DFT results

| compound | space group | functional | remark | result |
|---|---|---|---|---|
| orthorhombic Rh2Si (rhodium silicide) | Pnma | r2SCAN+rVV10 | - | cohesive energy 6.24 eV per atom |
| Na2MnGe2Se6 | I4/mcm | optB86b-vdW | in its own antiferromagnetic order | net magnetic moment 0.00 μB per atom |